DFT results

Crystal; Case; Functional; Remark; Bader charge of the Co atom [e]; Total Bader charge of the ligands [e]; Outward displacement of the Co atom [Å]; Length of the Co atom's shortest bond to the surface [Å]; Number of the Co atom's remaining bonds to the surface
Co(0001) + adatom; added Co atom (originally bonded to 3 Co) carrying 4 CO, 1.31 nm² cell; r2SCAN+rVV10; a state may be metastable; 0.55; -2.07; 0.24; 2.37; 3